formula  space group  case  functional  remark  result
MoTiNiAl6  #3  7.5 GPa  DFT-LDA  -  calculated energy band gap 0.00 eV
NaSb  #194  initialized in the wurtzite phase  DFT (PBE)  doubtful: it includes the strain energy of another functional's geometry  ΔE (vs. P21/c phase) 637.6 meV/atom